Formula, System, Theory, Remark, Result
amorphous In-Zn oxide (In:Zn = 1:1), "O atom (bonded to 3 In and 1 Zn; 3.06 Å from the defect) at interstitial H (charge +1; as a hydroxyl; nearest metals Zn at 2.3 Å, Zn at 2.5 Å, In at 2.6 Å, Zn at 2.9 Å and In at 2.9 Å)", r2SCAN meta-GGA, "not checked against measurements; a learned potential made the glass; without the cell's charged background, about 0.2 eV higher per unit of positive charge; with the core hole its sign may differ", "initial-state oxygen 1s core-electron binding energy minus its mean value in the film without defects 0.03 eV; O 1s binding energy shift without final-state effects, relative to the same atom in the absence of the defect 0.09 eV"
polar orthorhombic (Pca21) ZrO2, "coherent (nucleation-free) switching with polar-spacer role reversal, (001) film, 0% biaxial strain", r²SCAN+rVV10, -, mean displacement of the anion sublattice relative to the cation sublattice 0.576 Å; effective anion charge averaged over the switching path -1.97 e